First-principles data

1. Cu5Co3GaAlO10 in R3m, No. 160: r²SCAN+U with the gap of HSE06, with independent particles film k at 248 nm 1.57, film refractive index at 248 nm 2.71
2. Ba2BiAlTe5 in Pnma, No. 62: r²SCAN with the gap of HSE06, with independent particles film k at 248 nm 2.13, film refractive index at 248 nm 2.65
3. PbBi4Ta2O11Te in P2/c: r²SCAN with the gap of HSE06, with independent particles film k at 248 nm 1.55, film refractive index at 248 nm 2.83
4. Pb6ZrO8 in P21/c: r²SCAN with the gap of HSE06, with independent particles film k at 248 nm 1.57, film refractive index at 248 nm 2.72
5. Li8InGa7Te16 in P2, No. 3: r²SCAN+rVV10 with the gap of HSE06, with independent particles film k at 248 nm 1.59, film refractive index at 248 nm 2.76
6. TiTa2W3RuOs2Sn in P4/nmm, No. 129: r²SCAN, with independent particles film k at 248 nm 3.02, film refractive index at 248 nm 2.69
7. LiZr3TaN6 in C2: r²SCAN with the gap of HSE06, with independent particles film k at 248 nm 1.66, film refractive index at 248 nm 2.78
8. Ag2CdGeTe4 in I-4, No. 82: r²SCAN with the gap of HSE06, with independent particles film k at 248 nm 1.69, film refractive index at 248 nm 2.55
9. PbLaBi3Nb2O11Te in P21, No. 4: r²SCAN with the gap of HSE06, with independent particles film k at 248 nm 1.61, film refractive index at 248 nm 2.80
10. GeV2O7 in C2/c, No. 15: r²SCAN+U with the gap of HSE06, with independent particles film k at 248 nm 1.58, film refractive index at 248 nm 2.64
11. K3BaTa4O12 in Im-3m, No. 229: r²SCAN, with independent particles film k at 248 nm 0.81, film refractive index at 248 nm 2.50
12. BaOs4B4 in P42/n, No. 86: r²SCAN, with independent particles film k at 248 nm 2.52, film refractive index at 248 nm 2.18